First-principles data

Within DFT-r2SCAN, LaYCl6 [P-1] is found to have a ρ of 3.56 g/cm³ and a cohesive energy Ec of 4.67 eV/atom. Within r2SCAN+rVV10, Na3LaBr6 (sodium lanthanum bromide) [#5] is found to have a ρ of 3.63 g/cm³, a decomposition energy ΔEd (compound minus competing phases) of 57 meV atom⁻¹ and a cohesive energy Ec of 3.59 eV/atom. K2SeBr6 [Fm-3m] was studied in r2SCAN+rVV10, where its ρ equals 3.81 g/cm³, its decomposition energy ΔEd (compound minus competing phases) equals 8 meV atom⁻¹ and its cohesive energy Ec equals 2.50 eV/atom. NiVO3 (nickel vanadium oxide) [#2] was studied in DFT-r2SCAN, where its ρ equals 5.40 g/cm³. ThIrAl intermetallic [#189] was studied in DFT-r2SCAN, where its ρ equals 12.10 g/cm³, its decomposition energy ΔEd (compound minus competing phases) equals -70 meV atom⁻¹, its cohesive energy Ec equals 6.58 eV/atom and its electronic DOS g(EF) equals 0.52 per eV per atom. When LiReO4 (phase not stated) is measured, the density is 4.61 g/cm³. Within r2SCAN+U, LiReO4 (lithium rhenium oxide) [#43] is found to have a ρ of 3.48 g/cm³ and a decomposition energy ΔEd (compound minus competing phases) of 21 meV atom⁻¹. RbFe2F6 (rubidium iron fluoride) [#69] was studied in r2SCAN+U, where its ρ equals 3.97 g/cm³, its decomposition energy ΔEd (compound minus competing phases) equals 45 meV atom⁻¹ and its electronic DOS g(EF) equals 0.33 per eV per atom. When Bi (R-3m) is measured, the cohesive energy is 2.16 eV per atom. When Bi (native bismuth, R-3m) is measured, the density is 9.8 g/cm³. Within r2SCAN+rVV10, Bi [#191] is found to have a ρ of 10.66 g/cm³, a cohesive energy Ec of 2.45 eV/atom and an electronic DOS g(EF) of 0.547 per eV per atom. When SrWO4 (tetragonal, I41/a) is measured, the density is 6.372 g/cm³ (X-ray). SrWO4 (strontium tungsten oxide) [#63] was studied in DFT-PBE, where its ρ equals 5.33 g/cm³, its decomposition energy ΔEd (compound minus competing phases) equals 46 meV atom⁻¹ and its cohesive energy Ec equals 6.39 eV/atom. Within DFT-r2SCAN, GeSi2O6 [P43212] is found to have a ρ of 2.90 g/cm³, a decomposition energy ΔEd (compound minus competing phases) of 36 meV atom⁻¹ and a cohesive energy Ec of 5.95 eV/atom. K2Cu2TiS4 (potassium copper titanium sulfide) [#21] was studied in r2SCAN+rVV10, where its ρ equals 3.30 g/cm³ and its cohesive energy Ec equals 4.28 eV/atom. W4CuGa2 [I4/mmm] was studied in DFT-r2SCAN, where its ρ equals 14.80 g/cm³, its decomposition energy ΔEd (compound minus competing phases) equals 145 meV atom⁻¹, its cohesive energy Ec equals 5.83 eV/atom and its electronic DOS g(EF) equals 0.50 per eV per atom.